Calculated properties

GeSe, sheet
functional: HSEsol
calculated bandgap: 1.2 eV

ZnSnO₂ (zinc tin oxide) (P4mm, #99)
functional: PBE+D3
effective mass of electrons: 0.51 mₑ

CaRh2O4 (Fd-3m), +1.5% shear strain between [001] and [110]
functional: DFT-PBE
remark: doubtful
effective mass of electrons: 1.02 mₑ

Pb4C3Ge (R3m)
functional: DFT (LDA)
electronic density of states near the Fermi level (within about 0.2 eV): 0.195 states/eV per atom